Relaxed structures from a DFT study of these cases:
- a 2-atom Sb cluster on Ir(111)
- a single Sb adatom on Ir(111)
- a 3-atom Sb cluster on Ir(111)
- a 4-atom Sb cluster on Ir(111)
- a 5-atom Sb cluster on Ir(111)
- a 6-atom Sb cluster on Ir(111)

They can include metastable forms and reference structures, such as a clean host or a free molecule. Learned potentials proposed many of the starting structures, and made any amorphous part.

A slab (Ir64Sb5), relaxed in RPBE with the first 32 atoms held:
69
Lattice="10.9924 0 0 5.4962 9.5197 0 0 0 25.4431" pbc="T T F"
Ir 1.375 0.794 2.027
Ir 4.122 0.794 2.027
Ir 6.871 0.794 2.027
Ir 9.619 0.794 2.027
Ir 2.748 3.173 2.027
Ir 5.496 3.173 2.027
Ir 8.244 3.173 2.027
Ir 10.992 3.173 2.027
Ir 4.122 5.553 2.027
Ir 6.871 5.553 2.027
Ir 9.619 5.553 2.027
Ir 12.367 5.553 2.027
Ir 5.496 7.933 2.027
Ir 8.244 7.933 2.027
Ir 10.992 7.933 2.027
Ir 13.74 7.933 2.027
Ir 2.748 1.586 4.272
Ir 5.496 1.586 4.272
Ir 8.244 1.586 4.272
Ir 10.992 1.586 4.272
Ir 4.122 3.966 4.272
Ir 6.871 3.966 4.272
Ir 9.619 3.966 4.272
Ir 12.367 3.966 4.272
Ir 5.496 6.347 4.272
Ir 8.244 6.347 4.272
Ir 10.992 6.347 4.272
Ir 13.74 6.347 4.272
Ir 6.871 8.727 4.272
Ir 9.619 8.727 4.272
Ir 12.367 8.727 4.272
Ir 15.115 8.727 4.272
Ir 8.233 4.765 6.449
Ir 5.496 0.002 6.489
Ir 8.24 0 6.506
Ir 4.128 2.379 6.473
Ir 6.874 2.377 6.498
Ir 9.619 2.372 6.488
Ir 12.358 2.39 6.471
Ir 2.751 4.76 6.496
Ir 5.482 4.76 6.483
Ir 10.997 4.766 6.497
Ir 6.875 7.141 6.463
Ir 9.632 7.133 6.496
Ir 12.364 7.135 6.512
Ir 15.101 7.141 6.493
Ir 5.5 9.515 6.467
Ir 8.251 9.516 6.465
Ir 1.381 0.792 8.656
Ir 4.077 0.806 8.704
Ir 9.663 0.797 8.722
Ir 2.745 3.113 8.7
Ir 11.002 3.145 8.684
Ir 5.501 3.202 8.672
Ir 8.235 3.224 8.709
Ir 6.892 5.548 8.651
Ir 9.569 5.539 8.707
Ir 8.208 7.94 8.666
Ir 13.743 7.94 8.712
Ir 5.557 7.955 8.709
Ir 6.887 0.814 8.797
Ir 12.359 5.536 8.804
Ir 4.175 5.553 8.826
Ir 10.986 7.931 8.801
Sb 5.342 0.143 10.887
Sb 8.432 1.74 10.858
Sb 2.797 4.497 10.9
Sb 10.81 6.229 10.896
Sb 15.18 7.432 10.872

A slab (Ir64Sb5), relaxed in PBEsol with the first 32 atoms held:
69
Lattice="10.834 0 0 5.417 9.3825 0 0 0 25.0764" pbc="T T F"
Ir 1.355 0.782 1.998
Ir 4.063 0.782 1.998
Ir 6.772 0.782 1.998
Ir 9.48 0.782 1.998
Ir 2.708 3.127 1.998
Ir 5.417 3.127 1.998
Ir 8.125 3.127 1.998
Ir 10.834 3.127 1.998
Ir 4.063 5.473 1.998
Ir 6.772 5.473 1.998
Ir 9.48 5.473 1.998
Ir 12.188 5.473 1.998
Ir 5.417 7.819 1.998
Ir 8.125 7.819 1.998
Ir 10.834 7.819 1.998
Ir 13.542 7.819 1.998
Ir 2.708 1.564 4.21
Ir 5.417 1.564 4.21
Ir 8.125 1.564 4.21
Ir 10.834 1.564 4.21
Ir 4.063 3.909 4.21
Ir 6.772 3.909 4.21
Ir 9.48 3.909 4.21
Ir 12.189 3.909 4.21
Ir 5.417 6.255 4.21
Ir 8.125 6.255 4.21
Ir 10.834 6.255 4.21
Ir 13.542 6.255 4.21
Ir 6.772 8.601 4.21
Ir 9.48 8.601 4.21
Ir 12.188 8.601 4.21
Ir 14.897 8.601 4.21
Ir 5.416 0.002 6.395
Ir 8.124 0.002 6.413
Ir 4.068 2.345 6.388
Ir 6.776 2.344 6.409
Ir 9.481 2.339 6.401
Ir 12.181 2.356 6.385
Ir 2.712 4.692 6.404
Ir 5.405 4.691 6.394
Ir 8.117 4.696 6.364
Ir 10.838 4.696 6.409
Ir 6.776 7.038 6.377
Ir 9.492 7.031 6.406
Ir 12.185 7.032 6.417
Ir 14.886 7.038 6.402
Ir 5.421 9.378 6.379
Ir 8.131 9.38 6.378
Ir 1.362 0.781 8.537
Ir 6.792 5.468 8.535
Ir 8.094 7.825 8.549
Ir 4.017 0.795 8.582
Ir 6.786 0.802 8.649
Ir 9.525 0.784 8.597
Ir 2.704 3.07 8.578
Ir 10.844 3.101 8.57
Ir 5.421 3.155 8.557
Ir 8.118 3.174 8.591
Ir 9.432 5.459 8.585
Ir 5.477 7.842 8.585
Ir 13.542 7.827 8.586
Ir 4.116 5.475 8.685
Ir 12.181 5.459 8.661
Ir 10.826 7.816 8.658
Sb 5.283 0.13 10.73
Sb 8.29 1.683 10.707
Sb 2.748 4.458 10.744
Sb 10.675 6.152 10.741
Sb 14.949 7.325 10.72

A slab (Ir64Sb5), relaxed in RPBE with the first 32 atoms held:
69
Lattice="10.9924 0 0 5.4962 9.5197 0 0 0 25.4431" pbc="T T F"
Ir 1.375 0.794 2.027
Ir 4.122 0.794 2.027
Ir 6.871 0.794 2.027
Ir 9.619 0.794 2.027
Ir 2.748 3.173 2.027
Ir 5.496 3.173 2.027
Ir 8.244 3.173 2.027
Ir 10.992 3.173 2.027
Ir 4.122 5.553 2.027
Ir 6.871 5.553 2.027
Ir 9.619 5.553 2.027
Ir 12.367 5.553 2.027
Ir 5.496 7.933 2.027
Ir 8.244 7.933 2.027
Ir 10.992 7.933 2.027
Ir 13.74 7.933 2.027
Ir 2.748 1.586 4.272
Ir 5.496 1.586 4.272
Ir 8.244 1.586 4.272
Ir 10.992 1.586 4.272
Ir 4.122 3.966 4.272
Ir 6.871 3.966 4.272
Ir 9.619 3.966 4.272
Ir 12.367 3.966 4.272
Ir 5.496 6.347 4.272
Ir 8.244 6.347 4.272
Ir 10.992 6.347 4.272
Ir 13.74 6.347 4.272
Ir 6.871 8.727 4.272
Ir 9.619 8.727 4.272
Ir 12.367 8.727 4.272
Ir 15.115 8.727 4.272
Ir 1.375 2.381 6.466
Ir 4.134 2.368 6.46
Ir 6.871 2.379 6.497
Ir 9.609 2.368 6.462
Ir 5.503 4.764 6.489
Ir 8.24 4.766 6.495
Ir 10.994 4.775 6.467
Ir 13.736 4.776 6.46
Ir 4.122 7.141 6.497
Ir 6.873 7.133 6.495
Ir 9.62 7.141 6.497
Ir 12.366 7.156 6.503
Ir 8.259 9.514 6.467
Ir 11.006 9.511 6.503
Ir 13.729 9.513 6.503
Ir 16.473 9.518 6.463
Ir 1.373 0.811 8.661
Ir 4.077 0.824 8.661
Ir 9.668 0.822 8.663
Ir 2.739 3.168 8.659
Ir 5.432 3.187 8.72
Ir 8.314 3.185 8.72
Ir 11.007 3.164 8.661
Ir 4.101 5.491 8.72
Ir 9.647 5.493 8.715
Ir 12.37 5.499 8.661
Ir 6.874 5.555 8.688
Ir 5.541 7.988 8.72
Ir 8.207 7.988 8.715
Ir 6.864 0.825 8.81
Ir 10.984 7.928 8.824
Ir 13.765 7.912 8.81
Sb 6.873 2.724 10.848
Sb 4.421 6.971 10.848
Sb 9.347 6.983 10.878
Sb 12.415 8.755 10.964
Sb 10.87 7.868 13.121

A slab (Ir64Sb5), relaxed in PBEsol with the first 32 atoms held:
69
Lattice="10.834 0 0 5.417 9.3825 0 0 0 25.0764" pbc="T T F"
Ir 1.355 0.782 1.998
Ir 4.063 0.782 1.998
Ir 6.772 0.782 1.998
Ir 9.48 0.782 1.998
Ir 2.708 3.127 1.998
Ir 5.417 3.127 1.998
Ir 8.125 3.127 1.998
Ir 10.834 3.127 1.998
Ir 4.063 5.473 1.998
Ir 6.772 5.473 1.998
Ir 9.48 5.473 1.998
Ir 12.188 5.473 1.998
Ir 5.417 7.819 1.998
Ir 8.125 7.819 1.998
Ir 10.834 7.819 1.998
Ir 13.542 7.819 1.998
Ir 2.708 1.564 4.21
Ir 5.417 1.564 4.21
Ir 8.125 1.564 4.21
Ir 10.834 1.564 4.21
Ir 4.063 3.909 4.21
Ir 6.772 3.909 4.21
Ir 9.48 3.909 4.21
Ir 12.189 3.909 4.21
Ir 5.417 6.255 4.21
Ir 8.125 6.255 4.21
Ir 10.834 6.255 4.21
Ir 13.542 6.255 4.21
Ir 6.772 8.601 4.21
Ir 9.48 8.601 4.21
Ir 12.188 8.601 4.21
Ir 14.897 8.601 4.21
Ir 1.355 2.346 6.378
Ir 4.072 2.335 6.374
Ir 6.772 2.347 6.405
Ir 9.472 2.334 6.375
Ir 5.425 4.696 6.398
Ir 8.121 4.697 6.404
Ir 10.836 4.704 6.379
Ir 13.538 4.704 6.374
Ir 4.064 7.037 6.405
Ir 6.774 7.03 6.404
Ir 9.481 7.038 6.407
Ir 12.187 7.05 6.411
Ir 8.137 9.378 6.379
Ir 10.845 9.375 6.411
Ir 13.532 9.377 6.411
Ir 16.238 9.381 6.375
Ir 1.354 0.8 8.541
Ir 4.021 0.809 8.545
Ir 9.524 0.808 8.546
Ir 2.698 3.122 8.54
Ir 10.85 3.118 8.541
Ir 12.191 5.423 8.545
Ir 5.357 3.14 8.593
Ir 8.189 3.138 8.592
Ir 4.044 5.415 8.592
Ir 9.507 5.414 8.589
Ir 6.773 5.474 8.572
Ir 5.458 7.869 8.592
Ir 8.088 7.871 8.589
Ir 6.764 0.812 8.667
Ir 10.826 7.814 8.689
Ir 13.565 7.797 8.667
Sb 6.773 2.667 10.697
Sb 4.343 6.877 10.697
Sb 9.213 6.883 10.714
Sb 12.26 8.642 10.796
Sb 10.727 7.76 12.891

A slab (Ir64Sb6), relaxed in r2SCAN+rVV10 with the first 32 atoms held:
70
Lattice="10.8442 0 0 5.4221 9.3913 0 0 0 25.1" pbc="T T F"
Ir 1.356 0.783 2
Ir 4.067 0.783 2
Ir 6.778 0.783 2
Ir 9.489 0.783 2
Ir 2.711 3.13 2
Ir 5.422 3.13 2
Ir 8.133 3.13 2
Ir 10.844 3.13 2
Ir 4.067 5.478 2
Ir 6.778 5.478 2
Ir 9.489 5.478 2
Ir 12.2 5.478 2
Ir 5.422 7.826 2
Ir 8.133 7.826 2
Ir 10.844 7.826 2
Ir 13.555 7.826 2
Ir 2.711 1.565 4.214
Ir 5.422 1.565 4.214
Ir 8.133 1.565 4.214
Ir 10.844 1.565 4.214
Ir 4.067 3.913 4.214
Ir 6.778 3.913 4.214
Ir 9.489 3.913 4.214
Ir 12.2 3.913 4.214
Ir 5.422 6.261 4.214
Ir 8.133 6.261 4.214
Ir 10.844 6.261 4.214
Ir 13.555 6.261 4.214
Ir 6.778 8.609 4.214
Ir 9.489 8.609 4.214
Ir 12.2 8.609 4.214
Ir 14.911 8.609 4.214
Ir 5.422 0.007 6.405
Ir 8.133 0.001 6.403
Ir 10.843 0.006 6.406
Ir 6.774 2.349 6.422
Ir 9.492 2.349 6.422
Ir 4.069 2.352 6.408
Ir 12.196 2.352 6.408
Ir 2.711 4.684 6.381
Ir 5.422 4.699 6.406
Ir 8.133 4.685 6.419
Ir 10.844 4.699 6.407
Ir 6.774 7.032 6.393
Ir 9.492 7.032 6.393
Ir 12.196 7.055 6.376
Ir 14.914 7.055 6.375
Ir 8.133 9.372 6.364
Ir 4.02 5.52 8.55
Ir 12.246 5.519 8.55
Ir 8.133 7.843 8.543
Ir 1.397 0.746 8.587
Ir 4.025 0.746 8.587
Ir 2.711 3.134 8.563
Ir 8.133 3.125 8.593
Ir 5.445 7.821 8.553
Ir 10.821 7.821 8.553
Ir 13.555 7.801 8.572
Ir 6.766 0.782 8.683
Ir 9.501 0.782 8.686
Ir 5.397 3.131 8.693
Ir 10.869 3.132 8.693
Ir 6.772 5.528 8.71
Ir 9.495 5.529 8.708
Sb 13.554 9.17 10.745
Sb 5.212 1.454 10.754
Sb 11.057 1.455 10.754
Sb 8.133 4.515 10.787
Sb 5.065 4.844 10.757
Sb 11.2 4.845 10.758

A slab (Ir64Sb6), relaxed in r2SCAN+rVV10 with the first 32 atoms held:
70
Lattice="10.8442 0 0 5.4221 9.3913 0 0 0 25.1" pbc="T T F"
Ir 1.356 0.783 2
Ir 4.067 0.783 2
Ir 6.778 0.783 2
Ir 9.489 0.783 2
Ir 2.711 3.13 2
Ir 5.422 3.13 2
Ir 8.133 3.13 2
Ir 10.844 3.13 2
Ir 4.067 5.478 2
Ir 6.778 5.478 2
Ir 9.489 5.478 2
Ir 12.2 5.478 2
Ir 5.422 7.826 2
Ir 8.133 7.826 2
Ir 10.844 7.826 2
Ir 13.555 7.826 2
Ir 2.711 1.565 4.214
Ir 5.422 1.565 4.214
Ir 8.133 1.565 4.214
Ir 10.844 1.565 4.214
Ir 4.067 3.913 4.214
Ir 6.778 3.913 4.214
Ir 9.489 3.913 4.214
Ir 12.2 3.913 4.214
Ir 5.422 6.261 4.214
Ir 8.133 6.261 4.214
Ir 10.844 6.261 4.214
Ir 13.555 6.261 4.214
Ir 6.778 8.609 4.214
Ir 9.489 8.609 4.214
Ir 12.2 8.609 4.214
Ir 14.911 8.609 4.214
Ir 2.711 0.006 6.377
Ir 5.44 0.001 6.395
Ir 10.826 0.001 6.395
Ir 4.068 2.348 6.372
Ir 6.785 2.343 6.415
Ir 9.481 2.343 6.415
Ir 12.198 2.348 6.372
Ir 5.426 4.689 6.37
Ir 8.133 4.672 6.401
Ir 10.841 4.689 6.37
Ir 13.555 4.716 6.39
Ir 6.772 7.034 6.367
Ir 9.494 7.034 6.367
Ir 12.212 7.051 6.422
Ir 14.898 7.051 6.422
Ir 8.133 0 6.488
Ir 1.401 0.782 8.549
Ir 4.021 0.782 8.549
Ir 5.357 3.161 8.545
Ir 10.909 3.16 8.545
Ir 6.787 5.509 8.543
Ir 9.479 5.509 8.543
Ir 8.133 7.819 8.534
Ir 2.711 3.119 8.57
Ir 4.109 5.46 8.584
Ir 12.158 5.46 8.583
Ir 5.493 7.809 8.568
Ir 10.774 7.809 8.568
Ir 6.724 0.795 8.725
Ir 9.542 0.795 8.725
Ir 8.133 3.189 8.717
Ir 13.555 7.81 8.95
Sb 13.555 5.65 10.741
Sb 6.531 2.583 10.78
Sb 9.736 2.584 10.78
Sb 11.812 8.589 10.844
Sb 15.299 8.589 10.844
Sb 8.135 0.816 12.669

A slab (Ir64Sb6), relaxed in RPBE with the first 32 atoms held:
70
Lattice="10.9924 0 0 5.4962 9.5197 0 0 0 25.4431" pbc="T T F"
Ir 1.375 0.794 2.027
Ir 4.122 0.794 2.027
Ir 6.871 0.794 2.027
Ir 9.619 0.794 2.027
Ir 2.748 3.173 2.027
Ir 5.496 3.173 2.027
Ir 8.244 3.173 2.027
Ir 10.992 3.173 2.027
Ir 4.122 5.553 2.027
Ir 6.871 5.553 2.027
Ir 9.619 5.553 2.027
Ir 12.367 5.553 2.027
Ir 5.496 7.933 2.027
Ir 8.244 7.933 2.027
Ir 10.992 7.933 2.027
Ir 13.74 7.933 2.027
Ir 2.748 1.586 4.272
Ir 5.496 1.586 4.272
Ir 8.244 1.586 4.272
Ir 10.992 1.586 4.272
Ir 4.122 3.966 4.272
Ir 6.871 3.966 4.272
Ir 9.619 3.966 4.272
Ir 12.367 3.966 4.272
Ir 5.496 6.347 4.272
Ir 8.244 6.347 4.272
Ir 10.992 6.347 4.272
Ir 13.74 6.347 4.272
Ir 6.871 8.727 4.272
Ir 9.619 8.727 4.272
Ir 12.367 8.727 4.272
Ir 15.115 8.727 4.272
Ir 8.244 9.5 6.448
Ir 5.496 0.007 6.49
Ir 8.244 0.001 6.488
Ir 10.992 0.007 6.491
Ir 4.125 2.384 6.493
Ir 6.867 2.381 6.507
Ir 9.621 2.381 6.507
Ir 12.362 2.384 6.493
Ir 2.748 4.748 6.466
Ir 8.244 4.749 6.504
Ir 5.496 4.764 6.491
Ir 10.992 4.764 6.492
Ir 6.866 7.128 6.478
Ir 9.622 7.128 6.477
Ir 12.362 7.152 6.46
Ir 15.118 7.152 6.459
Ir 1.416 0.756 8.7
Ir 4.08 0.757 8.7
Ir 2.748 3.176 8.676
Ir 8.245 3.168 8.706
Ir 4.075 5.595 8.662
Ir 12.413 5.595 8.663
Ir 5.52 7.928 8.666
Ir 8.244 7.95 8.655
Ir 10.969 7.928 8.666
Ir 13.741 7.908 8.685
Ir 6.858 0.793 8.797
Ir 9.631 0.793 8.8
Ir 5.471 3.174 8.808
Ir 11.018 3.174 8.807
Ir 6.864 5.603 8.825
Ir 9.624 5.604 8.823
Sb 5.283 1.474 10.896
Sb 11.208 1.475 10.896
Sb 8.245 4.577 10.93
Sb 5.134 4.911 10.9
Sb 11.353 4.912 10.901
Sb 13.739 9.295 10.887

A slab (Ir64Sb6), relaxed in PBEsol with the first 32 atoms held:
70
Lattice="10.834 0 0 5.417 9.3825 0 0 0 25.0764" pbc="T T F"
Ir 1.355 0.782 1.998
Ir 4.063 0.782 1.998
Ir 6.772 0.782 1.998
Ir 9.48 0.782 1.998
Ir 2.708 3.127 1.998
Ir 5.417 3.127 1.998
Ir 8.125 3.127 1.998
Ir 10.834 3.127 1.998
Ir 4.063 5.473 1.998
Ir 6.772 5.473 1.998
Ir 9.48 5.473 1.998
Ir 12.188 5.473 1.998
Ir 5.417 7.819 1.998
Ir 8.125 7.819 1.998
Ir 10.834 7.819 1.998
Ir 13.542 7.819 1.998
Ir 2.708 1.564 4.21
Ir 5.417 1.564 4.21
Ir 8.125 1.564 4.21
Ir 10.834 1.564 4.21
Ir 4.063 3.909 4.21
Ir 6.772 3.909 4.21
Ir 9.48 3.909 4.21
Ir 12.189 3.909 4.21
Ir 5.417 6.255 4.21
Ir 8.125 6.255 4.21
Ir 10.834 6.255 4.21
Ir 13.542 6.255 4.21
Ir 6.772 8.601 4.21
Ir 9.48 8.601 4.21
Ir 12.188 8.601 4.21
Ir 14.897 8.601 4.21
Ir 5.417 0.005 6.401
Ir 8.126 0 6.394
Ir 10.834 0.005 6.401
Ir 6.767 2.346 6.413
Ir 9.484 2.346 6.413
Ir 4.065 2.35 6.406
Ir 12.187 2.35 6.406
Ir 2.709 4.68 6.381
Ir 5.418 4.695 6.399
Ir 8.126 4.683 6.412
Ir 10.834 4.695 6.399
Ir 6.768 7.027 6.389
Ir 9.484 7.027 6.389
Ir 12.185 7.048 6.374
Ir 14.901 7.048 6.374
Ir 8.126 9.366 6.361
Ir 4.017 5.513 8.542
Ir 12.234 5.512 8.542
Ir 8.126 7.834 8.537
Ir 1.395 0.745 8.579
Ir 4.022 0.745 8.579
Ir 2.709 3.13 8.566
Ir 8.126 3.118 8.582
Ir 5.439 7.814 8.552
Ir 10.812 7.814 8.552
Ir 13.543 7.792 8.563
Ir 6.76 0.779 8.655
Ir 9.491 0.779 8.655
Ir 5.396 3.127 8.663
Ir 10.855 3.126 8.663
Ir 6.766 5.521 8.683
Ir 9.486 5.521 8.683
Sb 5.228 1.464 10.741
Sb 11.023 1.464 10.741
Sb 5.073 4.818 10.746
Sb 11.178 4.817 10.746
Sb 13.543 9.178 10.733
Sb 8.126 4.512 10.775

A slab (Ir64Sb6), relaxed in RPBE with the first 32 atoms held:
70
Lattice="10.9924 0 0 5.4962 9.5197 0 0 0 25.4431" pbc="T T F"
Ir 1.375 0.794 2.027
Ir 4.122 0.794 2.027
Ir 6.871 0.794 2.027
Ir 9.619 0.794 2.027
Ir 2.748 3.173 2.027
Ir 5.496 3.173 2.027
Ir 8.244 3.173 2.027
Ir 10.992 3.173 2.027
Ir 4.122 5.553 2.027
Ir 6.871 5.553 2.027
Ir 9.619 5.553 2.027
Ir 12.367 5.553 2.027
Ir 5.496 7.933 2.027
Ir 8.244 7.933 2.027
Ir 10.992 7.933 2.027
Ir 13.74 7.933 2.027
Ir 2.748 1.586 4.272
Ir 5.496 1.586 4.272
Ir 8.244 1.586 4.272
Ir 10.992 1.586 4.272
Ir 4.122 3.966 4.272
Ir 6.871 3.966 4.272
Ir 9.619 3.966 4.272
Ir 12.367 3.966 4.272
Ir 5.496 6.347 4.272
Ir 8.244 6.347 4.272
Ir 10.992 6.347 4.272
Ir 13.74 6.347 4.272
Ir 6.871 8.727 4.272
Ir 9.619 8.727 4.272
Ir 12.367 8.727 4.272
Ir 15.115 8.727 4.272
Ir 2.748 0.006 6.46
Ir 5.516 0.001 6.482
Ir 10.972 0.001 6.482
Ir 4.125 2.38 6.457
Ir 6.879 2.374 6.501
Ir 9.61 2.374 6.501
Ir 12.364 2.38 6.457
Ir 8.245 4.734 6.485
Ir 5.5 4.753 6.456
Ir 10.989 4.753 6.456
Ir 13.741 4.782 6.476
Ir 6.864 7.131 6.45
Ir 9.624 7.131 6.45
Ir 12.379 7.147 6.507
Ir 15.102 7.147 6.507
Ir 8.245 0.002 6.576
Ir 8.244 7.926 8.645
Ir 1.422 0.793 8.661
Ir 4.074 0.793 8.661
Ir 2.748 3.16 8.681
Ir 5.43 3.204 8.66
Ir 11.059 3.204 8.66
Ir 4.167 5.534 8.7
Ir 12.322 5.534 8.7
Ir 6.88 5.585 8.654
Ir 9.609 5.585 8.654
Ir 5.571 7.917 8.684
Ir 10.918 7.917 8.684
Ir 6.814 0.804 8.846
Ir 9.675 0.804 8.846
Ir 8.244 3.236 8.838
Ir 13.741 7.919 9.061
Sb 6.625 2.608 10.934
Sb 9.864 2.609 10.934
Sb 13.741 5.738 10.886
Sb 11.987 8.704 11.001
Sb 15.494 8.704 11.001
Sb 8.245 0.829 12.883

A slab (Ir64Sb6), relaxed in PBEsol with the first 32 atoms held:
70
Lattice="10.834 0 0 5.417 9.3825 0 0 0 25.0764" pbc="T T F"
Ir 1.355 0.782 1.998
Ir 4.063 0.782 1.998
Ir 6.772 0.782 1.998
Ir 9.48 0.782 1.998
Ir 2.708 3.127 1.998
Ir 5.417 3.127 1.998
Ir 8.125 3.127 1.998
Ir 10.834 3.127 1.998
Ir 4.063 5.473 1.998
Ir 6.772 5.473 1.998
Ir 9.48 5.473 1.998
Ir 12.188 5.473 1.998
Ir 5.417 7.819 1.998
Ir 8.125 7.819 1.998
Ir 10.834 7.819 1.998
Ir 13.542 7.819 1.998
Ir 2.708 1.564 4.21
Ir 5.417 1.564 4.21
Ir 8.125 1.564 4.21
Ir 10.834 1.564 4.21
Ir 4.063 3.909 4.21
Ir 6.772 3.909 4.21
Ir 9.48 3.909 4.21
Ir 12.189 3.909 4.21
Ir 5.417 6.255 4.21
Ir 8.125 6.255 4.21
Ir 10.834 6.255 4.21
Ir 13.542 6.255 4.21
Ir 6.772 8.601 4.21
Ir 9.48 8.601 4.21
Ir 12.188 8.601 4.21
Ir 14.897 8.601 4.21
Ir 2.709 0.005 6.375
Ir 5.432 0.003 6.391
Ir 10.819 0.003 6.391
Ir 1.353 2.346 6.371
Ir 4.064 2.346 6.371
Ir 6.778 2.341 6.409
Ir 9.473 2.341 6.409
Ir 5.421 4.686 6.368
Ir 8.126 4.669 6.394
Ir 10.83 4.686 6.368
Ir 13.543 4.71 6.388
Ir 6.768 7.028 6.363
Ir 9.483 7.028 6.363
Ir 12.199 7.044 6.415
Ir 14.886 7.044 6.415
Ir 8.126 0.002 6.474
Ir 1.398 0.783 8.545
Ir 4.019 0.783 8.545
Ir 5.351 3.16 8.539
Ir 10.9 3.16 8.539
Ir 6.782 5.5 8.536
Ir 9.469 5.5 8.536
Ir 8.126 7.811 8.528
Ir 2.709 3.115 8.561
Ir 4.103 5.455 8.577
Ir 12.148 5.455 8.577
Ir 5.491 7.802 8.558
Ir 10.76 7.802 8.558
Ir 6.721 0.792 8.706
Ir 9.53 0.792 8.705
Ir 8.126 3.183 8.694
Ir 13.543 7.811 8.867
Sb 13.543 5.721 10.741
Sb 6.531 2.554 10.769
Sb 9.721 2.554 10.769
Sb 11.826 8.556 10.829
Sb 15.259 8.556 10.829
Sb 8.125 0.798 12.657
